Computed values

With r2SCAN+rVV10, we obtain for a surface Ru atom (bonded to 4 H and 9 Ru; 0.1 Å above the adsorbate-free surface's top heavy atom) beside intact adsorbed NH on H-covered Ru(0001) (θ = 1 ML, fcc sites) (adsorbate coverage of 0.99 per nm²) (remark: at best metastable, as a reacted form is lower; a bond of the surface opens) a shortest bond length Ru-H of 1.59 Å, a longest bond length Ru-H of 1.82 Å, a shortest bond length Ru-Ru of 2.71 Å and a longest bond length Ru-Ru of 2.74 Å.